First-principles data

Compound	Space group	System	Theory	Remark	Lowest zone-center optical phonon frequency (negative if imaginary) [cm⁻¹]
rhombohedral Pt1 S6 Sn1 Ti1	R3	-	PET-OMAD-S+D3(BJ) (machine-learned potential)	doubtful: it relaxed to a cell whose proportions differ from the given one's by over 8%	-57.36
tetragonal Li2 Mn1 Si1 Te4	I-42m	-	PET-OMat-S (machine-learned potential)	-	52.53
In3B4N6As	R3m	-	PET-MAD-S 1.6 (machine-learned potential)	-	-61.27
tetragonal Co2 Ge2 U1	I4/mmm	(001) biaxial strain, ε = +1.6%	DFT-PBEsol	-	95.78